* La3Sc (Imm2, orthorhombic), (100)-oriented surface, slab thickness = 7.2 Å: optB88-vdW density of states within about 0.2 eV of the Fermi level 1.625 states/eV per atom
* CHfN2Ti2 (P-3m1, trigonal), Bi_Ti, 1/8 substitution: PBEsol density of states within about 0.4 eV of the Fermi level 0.315 states/eV per atom